First-principles data

crystal & space group & theory & remark & energy relative to the fcc structure [meV/atom] \\
\hline
cubic Kr & Im-3m, no. 229 & DFT-LDA & doubtful: it includes the strain energy of another functional's geometry & 4.65 \\
Xe & P63/mmc & SCAN+rVV10 & - & 0.52 \\
hexagonal close-packed Ru & - & RPA@r2SCAN & - & -108.6 \\
orthorhombic Rh & Cmcm, no. 63 & RPA@PBEsol & doubtful: it includes the strain energy of another functional's geometry & 127.6 \\